| formula | symmetry | case | functional | result |
|---|---|---|---|---|
| tetragonal SrY₄In₅(101) slab | #123 | t_film = 11.1 Å | r2SCAN | average nearest-neighbor distance ⟨dNN⟩ 3.199 Å; slab thickness between the outermost nuclei 10.07 Å; smallest interatomic separation 3.091 Å |
| Y6RuSb2 | P-62m | - | PBEsol | DOS within ~0.4 eV of EF 1.022 states/eV per atom |
| MgHg2Te3 | Cc | (010) surface, 13.7 Å film | HISS | computed E_gap 1.8 eV |
| cubic VCrMnSi | #216 | - | PBEsol+DMFT | computed E_gap 0.0 eV |